Computed values

According to PET-OMat-S (machine-learned potential), CdFeSeTe [R3m] (remark: not the ground state) has an E_f of -0.12 eV/atom. At the DFT (PBEsol) level, monoclinic TaSbO5 [P2/m, no. 10] shows an E_f of -2.04 eV/atom. According to DFT (PBEsol), tetragonal BaSrTa2O6 (barium strontium tantalum oxide) [P4/mmm, no. 123] (uniaxial strain ∥ [100]: +1.6%) has a volume per atom of 13.4 Å³/atom. At the PET-MAD-S 1.6 (machine-learned potential) level, tetragonal CuCd2GaS4 (copper cadmium gallium sulfide) [I-42m, no. 121] shows a Hill-averaged shear modulus G_H of 22.23 GPa, an aggregate Young's modulus Y (VRH) of 60.12 GPa, an elastic tensor component C11 of 82.78 GPa, an elastic tensor component C12 of 56.49 GPa, an elastic tensor component C13 of 60.70 GPa and an elastic tensor component C33 of 90.90 GPa.